DFT results

With WC, we obtain for MnIr₄ (I4/m) (remark: not the ground state) a magnetic moment of 0.5 μB per atom.